| Crystal | Symmetry | Functional | Electron effective mass [m_e] |
|---|---|---|---|
| ZnTa2N4 | Fd-3m | r²SCAN | 0.25 |
| monoclinic Rb4GeO4 | P2_1/c | r²SCAN | 0.41 |
| rhombohedral MnCaLi2Cl6 | R3 | r²SCAN+U | 13.00 |
| triclinic Na2VSO4F3 | P-1 | r²SCAN+U | 38.00 |
| tetragonal Sn2NiFeNb2 | I-42d | r²SCAN | 0.89 |
| orthorhombic ordered KI0.75Cl0.25 | Cmmm | r²SCAN+rVV10 | 0.38 |
| trigonal YErO2Se | P3m1 | r²SCAN | 0.65 |
| LuFe2O4 | Pm | r²SCAN+U | 4.80 |